When TiRuCoP$_2$ (I$\bar{4}$m2) is calculated with PET-OMat-S (machine-learned potential), the elastic stiffness coefficient c$_{44}$ is 6.80 GPa, the Poisson's ratio (Voigt–Reuss–Hill average) is 0.418, the isotropic aggregate V$_P$ is 5.883 km/s, the S-wave velocity of the polycrystalline material is 2.207 km/s and the elastic Debye temperature θ$_D$ is 314.9 K.
When ScAu$_5$ (P$\bar{6}$2m) is calculated with PET-OMat-S (machine-learned potential), the elastic stiffness coefficient c$_{44}$ is 18.24 GPa, the Poisson's ratio (Voigt–Reuss–Hill average) is 0.416, the isotropic aggregate V$_P$ is 3.087 km/s, the S-wave velocity of the polycrystalline material is 1.171 km/s and the elastic Debye temperature θ$_D$ is 150.1 K.
When CdZn$_2$Se$_2$Te (P3m1) is calculated with DFT (PBEsol), the elastic stiffness coefficient c$_{44}$ is 17.41 GPa, the Poisson's ratio (Voigt–Reuss–Hill average) is 0.332, the isotropic aggregate V$_P$ is 3.776 km/s, the S-wave velocity of the polycrystalline material is 1.895 km/s and the elastic Debye temperature θ$_D$ is 213.5 K.
We ran DFT (PBEsol) on SrCaAl$_4$O$_8$ (F$\bar{4}$3m) and found that its elastic stiffness coefficient c$_{44}$ is 73.27 GPa, its Poisson's ratio (Voigt–Reuss–Hill average) is 0.385, its isotropic aggregate V$_P$ is 7.520 km/s, its S-wave velocity of the polycrystalline material is 3.252 km/s and its elastic Debye temperature θ$_D$ is 489.1 K.
We ran DFT (PBEsol) on NaAgSe (P63/mmc) and found that its elastic stiffness coefficient c$_{44}$ is 11.45 GPa, its Poisson's ratio (Voigt–Reuss–Hill average) is 0.331, its isotropic aggregate V$_P$ is 3.214 km/s, its S-wave velocity of the polycrystalline material is 1.615 km/s and its elastic Debye temperature θ$_D$ is 192.6 K.
When Mn$_3$Co (Pm$\bar{3}$m) is calculated with DFT (PBEsol) (remark: doubtful), the elastic stiffness coefficient c$_{44}$ is 232.4 GPa, the Poisson's ratio (Voigt–Reuss–Hill average) is 0.289, the isotropic aggregate V$_P$ is 7.494 km/s, the S-wave velocity of the polycrystalline material is 4.085 km/s and the elastic Debye temperature θ$_D$ is 626.3 K.
When Ca$_2$MgS$_3$ (P$\bar{3}$m1) is calculated with PET-OMAD-S (machine-learned potential), the elastic stiffness coefficient c$_{44}$ is 45.73 GPa, the Poisson's ratio (Voigt–Reuss–Hill average) is 0.237, the isotropic aggregate V$_P$ is 6.621 km/s, the S-wave velocity of the polycrystalline material is 3.886 km/s and the elastic Debye temperature θ$_D$ is 468.0 K.
We ran PET-OMAD-S (machine-learned potential) on SrPdSb (P6$_3$/mmc) and found that its elastic stiffness coefficient c$_{44}$ is 23.04 GPa, its Poisson's ratio (Voigt–Reuss–Hill average) is 0.345, its isotropic aggregate V$_P$ is 3.557 km/s, its S-wave velocity of the polycrystalline material is 1.730 km/s and its elastic Debye temperature θ$_D$ is 193.9 K.
We ran MACE-MPA-0 (machine-learned potential) on W$_4$Rh (R$\bar{3}$m) and found that its elastic stiffness coefficient c$_{44}$ is 83.04 GPa, its Poisson's ratio (Voigt–Reuss–Hill average) is 0.345, its isotropic aggregate V$_P$ is 4.604 km/s, its S-wave velocity of the polycrystalline material is 2.239 km/s and its elastic Debye temperature θ$_D$ is 300.4 K.
When Cd$_3$Zn$_3$S$_4$Se$_2$ (P3m1) is calculated with MACE-MPA-0 (machine-learned potential), the elastic stiffness coefficient c$_{44}$ is 16.48 GPa, the Poisson's ratio (Voigt–Reuss–Hill average) is 0.336, the isotropic aggregate V$_P$ is 4.176 km/s, the S-wave velocity of the polycrystalline material is 2.075 km/s and the elastic Debye temperature θ$_D$ is 239.0 K.
When NiRu$_3$Cu$_8$ (P$\bar{3}$m1) is calculated with PET-OMat-S (machine-learned potential), the elastic stiffness coefficient c$_{44}$ is 55.43 GPa, the Poisson's ratio (Voigt–Reuss–Hill average) is 0.328, the isotropic aggregate V$_P$ is 5.166 km/s, the S-wave velocity of the polycrystalline material is 2.616 km/s and the elastic Debye temperature θ$_D$ is 378.0 K.
When BaSrAg$_2$P$_2$ (P$\bar{3}$m1) is calculated with DFT (PBEsol), the elastic stiffness coefficient c$_{44}$ is 34.73 GPa, the Poisson's ratio (Voigt–Reuss–Hill average) is 0.242, the isotropic aggregate V$_P$ is 4.382 km/s, the S-wave velocity of the polycrystalline material is 2.555 km/s and the elastic Debye temperature θ$_D$ is 293.6 K.